1. cubic In2O3, carbon at the oxygen position, charge +3, spin 1/2, about C1 symmetry, nucleus: In with 5 O at 2.09 to 2.14 Å, 3.64 Å from the atom with the most spin: DD-PBE0 on HSE06 geometries (remark: this charge is never the stable one; the isotropic part lacks core polarization) Fermi contact hyperfine parameter a of ¹¹⁵In 71.2 MHz, axial hyperfine parameter b for indium-115 (with A∥ = a + 2b) 0.96 MHz
2. zincblende InP, gold at the indium position, charge +1, spin 3/2, about Td symmetry, nucleus: In with 4 P at 2.56 Å, 7.24 Å from the atom with the most spin, mean of 12 alike: r²SCAN on HSE06 geometries (remark: the ground state is unsure; the isotropic part lacks core polarization; in a test radical the isotropic part was over 25% off the all-electron value) Fermi contact hyperfine parameter a of ¹¹⁵In -1.71 MHz, axial hyperfine parameter b for indium-115 (with A∥ = a + 2b) 0.56 MHz